SiH3CH3* on Cl-precovered Ni-terminated δ-Ni2Si(100) (cell axes ordered b < a < c, 5.7 Cl per nm²), 1.05 nm² of surface per periodic cell by r2SCAN+rVV10//rev-vdW-DF2 (remark: the same calculation in rev-vdW-DF2 missed its lab check on clean surfaces) => energy of adsorption (negative = exothermic) -1.79 eV
CHF3/hydroxylated wz-ZnO(0001) with a bridging OH coverage of 5.6 nm⁻², coverage 0.92 × 10¹⁴ cm⁻², molecular state by r2SCAN+rVV10 (remark: not checked against measurements; the slab has an unscreened polarization field; a bond of the surface opens) => adsorption energy, defined as E(adsorbate/surface) − E(surface) − E(free adsorbate) -0.42 eV